DFT results

crystal & symmetry & method & modulus of rigidity [GPa] & E-modulus [GPa] & experiment \\
\hline
tetragonal Ga$_{16}$Co$_{3}$Sm$_{4}$ & P4/mmm & DFT (r2SCAN) & 66 & 160 & - \\
orthorhombic Rh$_{4}$Mg$_{4}$La$_{3}$ & Immm & DFT (r2SCAN) & 23 & 62 & - \\
Sr2Bi & I4/mmm & DFT (r2SCAN) & 21 & 49 & - \\
MgS & F-43m & r²SCAN+rVV10 & 21 & 56 & - \\
tetragonal Th$_{5}$Nd & P4/mmm & DFT (r2SCAN) & 35 & 85 & - \\
rock-salt LaSb & Fm-3m & DFT (PBEsol) & 31.2 & 79 & - \\
monoclinic KBPO$_{4}$F & Cc & DFT (r2SCAN) & 29 & 71 & - \\
K3Mg2H7 & I4/mmm & DFT (r2SCAN) & 23 & 54 & - \\
α-quartz germanium(IV) oxide & P3$_{1}$21 & DFT (r2SCAN) & 27 & 67 & GeO2 (amorphous, vitreous): Young's modulus = 43.3 GPa (298 K); GeO2 (rutile structure, P42/mnm): shear modulus = 150.8 GPa (298 K, isotropic average) \\
V4SiC2 & Cmcm & DFT (r2SCAN) & 127 & 324 & - \\
rhombohedral InKO$_{2}$ & R$\bar{3}$m & r²SCAN+rVV10 & 57 & 144 & - \\
monoclinic NbNaS$_{6}$ & Cc & r²SCAN+rVV10 & 15 & 38 & - \\
orthorhombic Tl$_{4}$SeI$_{2}$ & Pbam & r²SCAN+rVV10 & 5 & 14 & - \\
rhombohedral SnPb$_{2}$SrTe$_{4}$ & R$\bar{3}$m & DFT (r2SCAN) & 25 & 62 & - \\
tetragonal AlSi$_{2}$P & I$\bar{4}$2d & DFT (r2SCAN) & 54 & 132 & - \\
monoclinic RbBSe$_{3}$ & P2$_{1}$/c & DFT (r2SCAN) & 10 & 24 & - \\
monoclinic Ni$_{4}$O$_{9}$P$_{2}$ & P2$_{1}$/c & r²SCAN+U & 63 & 165 & - \\
trigonal Nb$_{6}$NaSe$_{8}$ & P$\bar{3}$ & DFT (r2SCAN) & 51 & 127 & - \\
SnGeO4 & I-4 & DFT (r2SCAN) & 10 & 26 & - \\
monoclinic Al$_{4}$Y$_{2}$Sr$_{6}$O$_{15}$ & P2/c & DFT (r2SCAN) & 59 & 148 & - \\
monoclinic dirubidium tungstate & C2/m & DFT (r2SCAN) & 10 & 27 & - \\
rhombohedral Ba1 H6 Pt1 & #166 & DFT (r2SCAN) & 10 & 28 & - \\
orthorhombic HgMgSe$_{2}$ & Pmn2$_{1}$ & r²SCAN+rVV10 & 15 & 40 & - \\
rhombohedral Fe$_{5}$Ge$_{2}$ & R$\bar{3}$m & DFT (r2SCAN) & 60 & 158 & - \\
triclinic Sn$_{2}$Hg$_{3}$Ag$_{4}$Se$_{9}$ & P1 & r²SCAN+rVV10 & 10 & 27 & - \\
Pt5In2Al & Pbam & DFT (r2SCAN) & 39.6 & 111 & - \\
YZr3N4 & R-3m & DFT (r2SCAN) & 153 & 379 & - \\
monoclinic Mo$_{2}$Zr$_{2}$C$_{3}$ & C2/m & DFT (r2SCAN) & 116 & 295 & - \\
rhombohedral Y2Fe17 & R-3m & DFT (r2SCAN) & 73 & 187 & - \\
orthorhombic ZnCdMg$_{2}$S$_{4}$ & Pmn2$_{1}$ & r²SCAN+rVV10 & 22 & 58 & - \\
orthorhombic RuNiSc & Imma & DFT (r2SCAN) & 67 & 178 & - \\
WRu7 & P-6m2 & DFT (r2SCAN) & 198 & 496 & - \\